DFT results

N at the Σ19 (331)[1-10] symmetric tilt grain boundary in fcc Cu, 0.9 solute atoms per nm² by DFT-r2SCAN (remark: this method missed its lab check) → minimum segregation energy over all sites, relative to the most stable bulk Cu site (negative if bound) -0.70 eV